DFT results

(CH3)3CNH2(ads) → CH3C(CH2)(CH3)NH2(ads) + H(ads) on Ru(0001) with 1.3 nm⁻² of preadsorbed hexafluoroacetylacetonate (1.59 nm² cell, hfac: hexafluoroacetylacetonate) was studied in rev-vdW-DF2, where its C-H distance in the transition state (breaking bond) equals 1.56 Å, its magnitude of the transition state's imaginary frequency (rigid slab) equals 964 cm-1, its net Bader charge on the adsorbate in the transition state equals 0.13 e and its zero-point correction to the forward barrier equals -0.16 eV.

Ce-substituted Pca2₁ HfO2, 6.25% of cation sites ((001) film, in-plane biaxial strain +3%, a single quasi-random Hf30Ce2O64 configuration, best (lowest) unconstrained path found for reversing P in 32 f.u.) was studied in r2SCAN+rVV10 (remark: not checked against measurements; the path passes a structure below both polar states; its saddle is one of uniform reversal), where its switching barrier equals 6.5 meV per formula unit.

An N atom (in H3N2; bonded to H and N, and to 2 Al of the surface) of the adsorbed product of the step N2H4 → NHNH2* + H* (N2H4 dissociates at a bond to H) on bare Al(111) (coverage 0.91 per nm²) was studied in r2SCAN ΔSCF on r2SCAN+rVV10 geometries (remark: not checked against measurements; the product may have lower forms), where its core-level N 1s binding-energy shift (relative to N bonded to 2 H and N in gaseous N2H4, after adding the adsorbate-free surface's work function) equals -1.94 eV, its initial-state part of the N 1s shift (relative to N bonded to 2 H and N in gaseous N2H4, after adding the adsorbate-free surface's work function) equals 2.04 eV and its final-state (screening) part of the N 1s shift (relative to N bonded to 2 H and N in gaseous N2H4, after adding the adsorbate-free surface's work function) equals -3.98 eV.

H_i (within the layer) in free-standing single-layer GaSe was studied in hybrid DFT (HSE06) (remark: one charge is never the lowest in HSE06 (negative U); such values missed their lab check), where its transition level above valence band (+1/0) equals 1.93 eV, its transition level below conduction band (+1/0) equals 0.92 eV, its transition level relative to the vacuum level (+1/0) equals -4.38 eV, its transition level above valence band (0/-1) equals 1.33 eV, its transition level below conduction band (0/-1) equals 1.52 eV and its transition level relative to the vacuum level (0/-1) equals -4.98 eV.

The Sc-F pair (Sc_Hf–F_O) in monoclinic hafnium(IV) oxide [P21/c] (q = -1, S = 1/2, 3-fold coordinated O site with a mean Hf–O distance of 2.08 Å, approximate C1 symmetry) was studied in r2SCAN on HSE06 geometries, where its net spin on all the F atoms equals 0.01 electrons, its net spin on all the Hf atoms equals 0.64 electrons, its net spin on all the O atoms equals 0.35 electrons and its net spin on all the Sc atoms equals 0.00 electrons.

W on Al's site in Ti2AlC [P63/mmc] was studied in DFT (r2SCAN), where its Bader charge of W equals -1.91 e, its magnetic moment of W equals 0 μB, its relaxation volume equals -3.4 Å³, its shortest W-Ti distance equals 2.77 Å and its shortest W-Al distance equals 2.83 Å.

Within HISS, an O dangling bond (backed by three Hf) with Cl in place of the O near the interface of amorphous HfO2 on monolayer MoS2 (within non-crystalline HfO2, 2.0 Å from interface no. 1) (remark: one site in one model; shallow levels aren't counted) is found to have a stable charge across the gap of monolayer MoS2 of 0.00 e.

Within LAK on r2SCAN geometries, a Zn atom (bonded to 4 O at 1.86 to 2.00 Å) in amorphous oxide of Ga and Zn in the atomic ratio 1:1 (melt-quench model no. 4, without defects) (remark: such values missed their lab check; a learned potential made the glass) is found to have a quadrupole coupling C_Q of ⁶⁷Zn of -14.0 MHz.